DFT results

Crystal	System	Functional	Remark	Shortest O–Hf bond length [Å]	Largest bond length d(O–Hf) [Å]	r(O_surf–Hf_ads) [Å]
hydroxylated m-HfO2(-111) with terminal and bridging OH coverages of 2.3 and 2.3 nm⁻²	surface O atom (bonded to 3 Hf, and to Hf of the adsorbate; 1.3 Å below the adsorbate-free surface's top heavy atom) beside the adsorbed product of the step O-H* + Hf(OiPr)4 → O-Hf(OiPr)3* + iPrOH, coverage 0.76 per nm²	r²SCAN+rVV10	the product may have lower forms	2.20	2.26	2.15